We ran DFT-r2SCAN on orthorhombic Zr2Co in Cmcm, no. 63 and found that its ε2 at 3 eV excluding the intraband (Drude) term is 19 and its ε2 at 5 eV excluding the intraband (Drude) term is 9.5. When tetragonal La2MgAu4Sn3 in P-4m2, no. 115 is calculated with DFT-r2SCAN, the occupation n_5d per La atom is 2.2, the barycentre of the filled part of the La 5d band referenced to the Fermi energy is -2.19 eV, the occupation n_4f per La atom is 0.2, the barycentre of the filled part of the La 4f band referenced to the Fermi energy is -1.65 eV, the occupation n_5d per Au atom is 9.6 and the barycentre of the filled part of the Au 5d band referenced to the Fermi energy is -5.10 eV. We ran r²SCAN+rVV10 on hexagonal BaPtSb in P63/mmc, no. 194 and found that its wavelength of the reflectance dip is 410 nm and its reflectance at the dip is 17 %. When triclinic C16H13BrO2S in P-1, no. 2 is calculated with DFT-HSE06, the computed band gap is 3.40 eV. We ran DFT-r2SCAN on tetragonal MgPd9Sn2 in P4/mmm, no. 123 and found that its density of states at the Fermi energy including spin-orbit interaction is 0.64 per eV per atom. We ran DFT-r2SCAN on hexagonal BaLuGe4N7 in P63mc, no. 186 and found that its nearest-neighbour Ge–N distance is 1.82 Å, its nearest-neighbour Lu–N distance is 2.29 Å and its nearest-neighbour Ba–N distance is 3.09 Å. We ran DFT-r2SCAN on hexagonal TbHg3 in P63/mmc, no. 194 and found that its bulk elastic modulus is 71 GPa. When RaCoPoO6 in C2 is calculated with r²SCAN+U, the E above hull is 30 meV/atom, the mass density is 6.90 g cm⁻³ and the heat of formation with spin-orbit effects included is -1.344 eV per atom. When trigonal Gd3AsS2 in P-3m1, no. 164 is calculated with DFT-HSE06, the computed band gap is 0.00 eV. When monoclinic Y4GaPS2 in P2/m, no. 10 is calculated with DFT-r2SCAN, the enthalpy of formation is -1.78 eV per atom. We ran DFT-r2SCAN on orthorhombic Pd3PtB in Imma, no. 74 and found that its density of states at the Fermi energy including spin-orbit interaction is 0.34 per eV per atom. We ran DFT-r2SCAN on orthorhombic Zr3CoCu2 in Cmmm, no. 65 and found that its occupation n_4d per Zr atom is 3.2, its barycentre of the filled part of the Zr 4d band referenced to the Fermi energy is -2.16 eV, its occupation n_3d per Co atom is 7.7, its barycentre of the filled part of the Co 3d band referenced to the Fermi energy is -2.57 eV, its occupation n_3d per Cu atom is 9.6 and its barycentre of the filled part of the Cu 3d band referenced to the Fermi energy is -3.39 eV.